{"formula": "NaAg3Br3I", "sg": "P4/mmm", "xc": "SG4", "remark": "doubtful: the cell and its end members may not have kept one structure", "alloy formation enthalpy from the Pm-3m parent compounds Na4Br3I and Ag4Br3I [meV per atom]": 16.96}